DFT results

- hydroxylated monoclinic HfO2(-111), with 2.3 terminal OH and 2.3 bridging OH per nm², surface Hf atom (bonded to 6 O, and to F of the adsorbate; 1.7 Å below the adsorbate-free surface's top heavy atom; Hf-O 1.96 to 2.56 Å, Hf-adsorbate F 2.33 Å) beside reacted NF3 (split into FN (on O) and 2 × F (on Hf)), coverage 0.76 per nm²: HSE06 ΔSCF on r²SCAN+rVV10 geometries (remark: its lab check passed, but had no case like this; other products may be lower; less sure for a transition metal in a compound) Hf 4f7/2 BE shift from the substrate signal 0.58 eV
- amorphous SiO$_2$ with 4.1 Si-CH$_3$ groups/nm², Hf atom (in HfI3; bonded to 3 I, and to O of the surface) of reacted HfI4 (split into HfI3 (on O) and I (on Si)), adsorbed at a surface density of 0.69 × 10¹⁴ per cm²: r²SCAN ΔSCF on r²SCAN+rVV10 geometries (remark: not checked against measurements; one small patch, and a learned potential made the glass; other products may be lower; less sure for a transition metal in a compound) Hf 4f7/2 binding energy shift relative to Hf bonded to 4 I in gas-phase HfI$_4$ -1.17 eV, initial-state part of BE(Hf 4f7/2) − BE(4f7/2 of Hf bonded to 4 I in HfI$_4$ gas) -0.83 eV, Hf 4f7/2 final-state shift (screening part only) vs. Hf bonded to 4 I in HfI$_4$(g) -0.34 eV